C5H9LuN2O8 (space group C2221) by r2SCAN+rVV10 and r2SCAN → main Raman peak position 79 cm^-1, percentage contribution of the strongest mode to the total integrated Raman intensity 9, absolute Raman scattering efficiency of the strongest line 54 ×10⁻⁹ per cm per sr, total Raman efficiency S_tot 620 ×10⁻⁹ per cm per sr, ⟨ε_∞⟩ 2.53
K2LiVO4 (space group C2/m) by r2SCAN meta-GGA → main Raman peak position 882 cm^-1, percentage contribution of the strongest mode to the total integrated Raman intensity 21, absolute Raman scattering efficiency of the strongest line 64 ×10⁻⁹ per cm per sr, total Raman efficiency S_tot 310 ×10⁻⁹ per cm per sr, ⟨ε_∞⟩ 2.78